Simulation summary

r2SCAN+rVV10 predicts that a lone Hf ad-atom on Ag(100) has a distance to the nearest Ag atom (at its lowest site) of 2.72 Å, a height above the clean surface's outermost atom (at its lowest site) of 1.70 Å, a Bader charge (at its lowest site) of 1.07 e and a magnitude of its Hirshfeld spin moment (at its lowest site) of 0.70 μB.
HSE06 predicts that vanadium incorporated on the titanium sublattice in anatase titania (M_tot = 1 μ_B at q = +2, M_tot = 0 μ_B at q = +1) (remark: the same atoms are lower as another defect; the host also self-traps holes; from an extrapolated curve; such barriers missed their lab check, and real ones can be far lower) has a classical capture barrier from the configuration-coordinate curves (hole capture at charge +1) of 0.07 eV and a Marcus capture barrier (hole capture at charge +1) of 0.07 eV.
HSE06 on r2SCAN geometries predicts that Bi on the As sublattice at the Ga-terminated core of the Frank partial dislocation of vacancy character in gallium(III) arsenide (space group No. 216) (1/3⟨111⟩ partial dislocation, line along ⟨110⟩, fault in the (111) plane, core configuration of lowest energy found, periodic images of the defect 16.0 Å apart along the line) (remark: the same calculation in r2SCAN missed its lab check in Si) has a binding energy to the dislocation (positive if they attract, Fermi level 0.1 eV above the valence band) of 0.73 eV and a binding energy to the dislocation (positive if they attract, Fermi level 1.22 eV above the valence band) of 0.73 eV.
HSE06 ΔSCF on r2SCAN+rVV10 geometries predicts that a Co atom (bonded to 4 C and Co, and to N and Si of the surface) of intact adsorbed dicobalt hexacarbonyl tert-butylacetylene on bare β-Si3N4(0001) (coverage 0.67 per nm²) (remark: its lab check passed, but had no case like this; the surface is metastable, as it has a lower form; partly dissociated, with a bond stretched by over 18%; its calibration, in a metal, may not carry over; at best metastable, as a reacted form is lower; a bond of the surface opens; less sure for a transition metal in a compound) has a core-level Co 2p3/2 binding energy (from the vacuum level of the adsorbate-free surface, calibrated to one measured line) of 785.56 eV.
finite-field PBEsol predicts that those unreacted O-H bonds that were held in place (3 per cell) around the step O-H* + Si(nPr)(OMe)3 → O-Si(OMe)3* + C3H8 on low-cristobalite SiO2(101) (single-silanol coverage: 4.9 nm⁻²) (1.6 nm² surface cell) (remark: not checked against measurements; each bond is taken as a local mode) has a summed infrared intensity of their stretches (before the step, field normal to the surface) of 14 km/mol.
transition-state theory on PBEsol with r2SCAN+rVV10's prefactor predicts that a lone Pb ad-atom on Au(100) (remark: the same calculation in r2SCAN+rVV10 missed its lab check on barriers) has a rate per path of hopping in the easiest direction (25 °C) of 28 s⁻¹, a rate per path of hopping in the easiest direction (100 °C) of 4000 s⁻¹, a rate per path of hopping in the easiest direction (250 °C) of 1.1e+06 s⁻¹ and a rate per path of hopping in the easiest direction (400 °C) of 2.6e+07 s⁻¹.
BEEF-vdW on rev-vdW-DF2 geometries predicts that an ordered monolayer of the phosphonic acid C2H7O3P (R-PO(OH)2 → RPO3H* + ½ H2, R = ethyl) on bare Ni(111) (4.81 molecules per nm², 1 per cell) (remark: not checked against measurements; uncertain by about 0.2 μB) has a change in the ferromagnetic slab's spin moment on coating of 0.2 μB per molecule.
harmonic transition-state theory on RPBE//rev-vdW-DF2 predicts that HCOOH* dissociation into CHOH* + O* on the Rh(111) surface at an acac coverage of 1.3 nm⁻² (1.57 nm² cell, acac: acetylacetonate) (remark: the barrier may be too high, as the path starts above the reactants' lowest state) has a log10 of the forward rate constant in s⁻¹ (200 °C) of -0.3, a log10 of the forward rate constant in s⁻¹ (300 °C) of 1.9, a log10 of the forward rate constant in s⁻¹ (400 °C) of 3.4 and a log10 of the backward rate constant in s⁻¹ (300 °C, per site at unit coverages) of 4.8.
PBE0-D3(BJ)//ωB97X-D3(BJ) predicts that the product complex of the gas-phase protolysis Co(EtCp)2 + HCl → Co(EtCp)Cl + EtCpH (doublet; EtCpH: 1-ethylcyclopentadiene) (remark: not checked against measurements) has an enthalpy at 298 K relative to the separated reactants of -32.9 kJ/mol.
r2SCAN with HSE06 band edges gives germanium incorporated on the aluminum sublattice in InAl3P4 (space group No. 215) (chemically ordered alloy, growth conditions giving the lowest formation energy, Δμ(Ge) = 0 eV, Δμ(Al) = -1.45 eV with respect to elemental Ge and Al) (remark: not checked against measurements) a formation energy with Fermi level at valence band top (charge +1) of -1.06 eV, a formation energy with Fermi level at valence band top (charge -1) of 3.39 eV and a formation energy with Fermi level in mid gap of 0.14 eV.
r2SCAN+rVV10 predicts that the band of the rock of CH3 bonded to C (mixed with the twist of CH2 bonded to C and Ir; twist of CH2 bonded to C and Zn; the highest in wavenumber of 3 such; 2 modes per cell) at the reacting site before the step ZnEt* → Zn* + Et* (earlier: ZnEt2 dissociates at its bond to Et) on uncovered (111) face of iridium (1.0 nm² surface cell) (remark: noisy force constants) has a share of the named motion in the band of 45 %.
r2SCAN (VASP) predicts that interstitial Li at the intrinsic stacking fault on (111) in InAs (space group F-43m) (charge +1) has a Bader charge of Li (on the lowest site in the fault) of 0.9 e, a shortest Li-As distance (on the lowest site in the fault) of 2.655 Å, a Bader charge of Li (far from the fault) of 0.9 e and a shortest Li-As distance (far from the fault) of 2.630 Å.
r²SCAN predicts that Co_i in amorphous MgSiO3 (q = +1, midgap Fermi level, mean over the most stable site in each supercell) (remark: not checked against measurements; a learned potential made the glass; the glass settled further in some cells) has a solution energy (against bulk Co) of 1.36 eV and a solution energy (against a free Co atom) of -3.27 eV.
PW6B95-D3(BJ)//ωB97X-D3(BJ) predicts that the gas-phase abstraction Zn(CH3)2 + NH2 → Zn(CH2)(CH3) + NH3 has a reaction enthalpy at 298 K of -25.6 kJ/mol.
rev-vdW-DF2//r2SCAN+rVV10 gives SiMe3(NMe2) adsorbed on fluorinated wurtzite ZnO(0001), with 5.6 bridging F per nm² (coverage 0.92 per nm², intact) (remark: not checked against measurements; the slab has an unscreened polarization field; a bond of the surface opens) an adsorption energy (negative if bound) of -1.21 eV.
r2SCAN molecular dynamics predicts that the recoil ejection of O from the surface of O/Ru(10-10) at a coverage of 17.4 atoms/nm² (6.749 eV primary knock-on atom O in the topmost position, 2 O–Ru bonds to the slab, directed along the normal toward vacuum, 0.92 nm² cell, 0 K, one simulation) has a rise of the O (at 6.14 fs) of 0.54 Å, a rise of the O (at 13.39 fs) of 1.06 Å, a rise of the O (at 22.59 fs) of 1.58 Å, a rise of the O (at 34.46 fs) of 2.08 Å, a rise of the O (at 49.48 fs) of 2.53 Å and a rise of the O (at 72.99 fs) of 3.04 Å.